Calculated properties

crystal; symmetry; case; method; result; measured
CsCuGeF6; P312; -; PBE0; calculated minimum vertical band gap 3.917 eV; -
C5H4N2O3S2; P-1; at 2 GPa; HSEsol; calculated minimum vertical band gap 3.205 eV; -
K2UO4; I4/mmm; -; sX-LDA; calculated minimum vertical band gap 3.752 eV; -
ordered MgAs0.5P3.5; P1; -2% [001] uniaxial strain; HSE06; "calculated minimum vertical band gap 1.176 eV; E_strain 3.069 meV/atom; uniaxial stress (tension positive) -2.431 GPa"; -
In5AlP4As2; P3m1; -; HLE17; calculated minimum vertical band gap 0.583 eV; -
In6GaP4As3; R3m; -; r2SCAN; calculated minimum vertical band gap 0.437 eV; -
pyrochlore indium germanate; -; -; HSE06; calculated minimum vertical band gap 3.194 eV; In2Ge2O7 (C2/m): band gap = 4.43 eV
Ba3P2O2Se6; P-3m1; -; evGW0@r²SCAN; calculated minimum vertical band gap 2.796 eV; -
Al4P3Bi; I-42m; -; PBEsol; calculated minimum vertical band gap 0.886 eV; -
La2ScInO6; P21/c; at 6 GPa; r2SCAN; calculated minimum vertical band gap 4.566 eV; -
Cd5BeS3Te3; Cm; -2.4% equibiaxial strain in (001); r²SCANh; calculated minimum vertical band gap 1.675 eV; -
TaCoSi; F-43m; -; mBEEF; calculated minimum vertical band gap 1.726 eV; -
krypton; Fm-3m; -; QSGW; "calculated minimum vertical band gap 12.47 eV; median of the optical transition energies 18.16 eV"; Kr (solid, Fm-3m): band gap = 11.7 eV (20 K, optical absorption)
ZnSn3O4; P4mm; -; HSE06; calculated minimum vertical band gap 1.774 eV; -
MgV2O2F8; C2/m; -2% equibiaxial strain in (001); r²SCAN+D3(BJ); calculated minimum vertical band gap 3.662 eV; -
C18H12ClN3O3; P-1; -; DD-PBE0+SOC; calculated minimum vertical band gap 4.328 eV; -
PbGe3O8; C2/m; -0.8% [010] uniaxial strain; PBEsol; calculated minimum vertical band gap 0.411 eV; -
defect chalcopyrite CdAl2Te4; I-4; -; HSE06@PBE; calculated minimum vertical band gap 2.394 eV; -
Zn2HgSe2Te; Cm; -; CAM-B3LYP; calculated minimum vertical band gap 3.600 eV; -
strontium oxide; P63/mmc; -; DD-r²SCANH; "calculated minimum vertical band gap 5.602 eV; median of the optical transition energies 11.29 eV"; SrO (NaCl type, Fm-3m): smallest direct gap = 5.79 eV (single crystal, 2 K, direct gap at X point)
TiBr2I2; Cmmm; sheared by +1.8% between the [001] and [100] axes; rev-vdW-DF2; calculated minimum vertical band gap 0.201 eV; -
LuScRh2Te2; P-4m2; -; HSE06; calculated minimum vertical band gap 0.528 eV; -
sodium carbide; I41/acd; -; AM05; calculated minimum vertical band gap 3.504 eV; -
RbBr3; R-3m; -; WC; calculated minimum vertical band gap 2.340 eV; -